First-principles data

According to harmonic transition-state theory on optB88-vdW//rev-vdW-DF2, SiBr2N(CH3)2(a) → N(CH3)2(a) + SiBr2(a) at the Si-terminated TaSi2(10-12) surface (remark: the same calculation in rev-vdW-DF2 missed its lab check on barriers) has a log10 of the forward rate constant in s⁻¹ at 200 °C of 5.4, a log10 of the forward rate constant in s⁻¹ at 300 °C of 6.8, a log10 of the forward rate constant in s⁻¹ at 400 °C of 7.8 and a common logarithm of the rate constant of the back reaction in s⁻¹ per site, at 300 °C and unit coverages of 8.2.
According to r2SCAN+rVV10, the band of the bend of NH bonded to two Si (2 modes per cell) at the reacting site before the step Mo(CO)6 → Mo(CO)5* + CO on β-Si3N4(0001) (NH2: 6.0 nm⁻², NH: 6.0 nm⁻²) (in-plane cell area of 1.5 nm²) (remark: such values missed their lab check in r2SCAN+rVV10) has a ν̃_harm of the band's lowest-wavenumber component of 1207 cm^-1, a highest harmonic frequency in the band of 1221 cm^-1, a harmonic frequency (E ⊥ surface) of 1221 cm^-1 and a harmonic frequency for in-plane polarization of 1211 cm^-1.
At the PBEsol + defect scattering theory level, a N(i) center in Ta2Si (space group I4/mcm) (remark: not checked against measurements; spin-orbit coupling would change it) shows a direction-averaged residual resistivity per atomic percent in the dilute limit of 38.5 μΩ cm per at.%.
According to transition-state theory on HSE06-D3(BJ)//r2SCAN+rVV10, the reaction O-H* + MoCl5 → O-MoCl4* + HCl on OH-terminated 4H-SiC(0001) (one OH per surface Si atom) (lateral cell area 0.98 nm², under 10 Pa of gas) (remark: not checked against measurements; on the hexagonally stacked one of this polytype's two terraces) has an Arrhenius activation energy for desorption of the gaseous product at 250 °C of 0.25 eV and a common logarithm of k_des in s⁻¹ for the volatile product at 250 °C of 11.9.
At the r2SCAN-D4//ωB97X-D3(BJ) level, the gas-phase ion-pair formation e⁻ + ReO(OMe) → ReO⁻ + OCH3⁺ (rearranged) + e⁻ (remark: not checked against measurements) shows a 0 K thermochemical limit for the reaction of 10.60 eV.
At the r2SCAN+rVV10 level, the reaction Si-C + NH3 → Si-NH2 + H-C of one molecule with one Si-C bond in amorphous organosilicate dielectric (SiCOH) with a CH2 bridge fraction of 0.25 (model composition Si32C16O48H32) (at one 1.86 Å bond picked for a low transition state, with the attacked Si bonded to 2 O and 2 C, and the leaving C to 2 H and 2 Si at angles of 105°, 106° and 126° to the bond, before the molecule comes) (remark: the glass is a bond-switching model) shows a Bader effective charge of the Si being attacked of 3.04 e and a partial charge (Bader) on the leaving C of -1.46 e.
At the DFT (r2SCAN) level, Zn-Ta codoped zincblende AlN with 25% and 12.5% of the cations replaced, respectively (zero external stress, random alloy modelled by one Al30Zn12Ta6N48 SQS) (remark: not checked against measurements) shows an E − Ewz of 62.7 meV per formula unit.
At the ωB97M-V/SMD//B3LYP-D4 level, the aqueous cleavage of the Si-O bond of Si(CH3)2(CH2OC(O)(C(CH3)(=CH2)))-OCH3 by acid hydrolysis with H3O⁺ (3 extra explicit H2O, [etchant] = 1 M, associative pathway) (remark: this method missed its lab check) shows an electronic complexation energy (reactant complex minus separated reactants) of -50.9 kJ mol⁻¹, an electronic energy of the first transition state (Si–O bond formation with hydrogen transfer) with respect to the isolated reactants of -27.3 kJ mol⁻¹, an adduct-intermediate electronic energy measured from the reactants at infinite separation of -33.9 kJ mol⁻¹, a ΔE(TS2, Si–O cleavage + H transfer) vs. separated reactants of -18.0 kJ mol⁻¹ and an Eel(product complex) − Eel(separated reactants) of -52.7 kJ mol⁻¹.
At the DFT (r2SCAN) level, S on O's site next to interstitial O in β-Ga2O3 (space group C2/m) (charge 0, on the O site with 3 Ga at 1.84 to 1.94 Å, atom: Ga with 3 O at 1.81 to 1.82 Å and 1 S at 2.25 Å, 2.3 Å from the defect) shows a Ga Bader charge q (ground state) of 1.79 e and a change in Ga Bader charge relative to the perfect crystal of -0.12 e.
According to vdW-DF2, N2H4/Ru(0001), clean surface (molecular adsorption, coverage 0.99 nm⁻²) (remark: the same calculation in r2SCAN+rVV10 missed its lab check) has an adsorption energy E_ads (negative = exothermic) of -1.16 eV.
At the PW6B95-D3(BJ)//ωB97X-D3(BJ) level, the gas-phase protolysis ZrF4 + CH3OH → Zr(CH3O)F3 + HF (remark: the same calculation in ωB97M-V missed its lab check on activation energies; the saddle lies below the separated products) shows a ΔH‡(298 K) relative to separated reactants on the singlet surface of -1.9 kJ mol⁻¹.
According to rev-vdW-DF2, SiCl2OCH(CH3)2* dissociation into SiClOCH(CH3)2* and Cl* on the Si-terminated C49-TiSi2(021) surface (a < c < b) (remark: the barrier may be too low, as DFT didn't follow the whole path) has a breaking Si-Cl bond distance at the TS of 2.62 Å, an absolute value of the transition-state imaginary frequency, frozen slab of 114 cm^-1, a net charge on the adsorbate at the saddle point (Bader partitioning) of -0.89 e and a zero-point vibrational energy correction to the forward reaction barrier of -0.05 eV.